[transition-state theory on HSE06-D3(BJ)//r2SCAN+rVV10] amorphous HfO2 surface with an OH density of 6.7 nm⁻², reaction [C8H17O3P]H* + Hf(NMe2)4 → [C8H17O3P]Hf(NMe2)3* + HNMe2 (Hf(NMe2)4 = tetrakis(dimethylamido)hafnium) at a full inhibitor layer of octylphosphonic acid (bound by OctPO3H2 + OH* → PC8H17O3* + H* + H2O; 5.0 per nm²), less one molecule per cell,, surface cell area 1.19 nm², p = 10 Pa (remark: not checked against measurements; from a constrained structure, not a true saddle; one patch of a glass that a learned potential made; the final products' energy is unknown; the reference layer relaxed to a lower form; with estimated vibrations): log10(r_net / s⁻¹) per site at 150 °C, competing reactions neglected = -57.8, log10(r_net / s⁻¹) per site at 250 °C, competing reactions neglected = -48.2, log10(r_net / s⁻¹) per site at 350 °C, competing reactions neglected = -41.7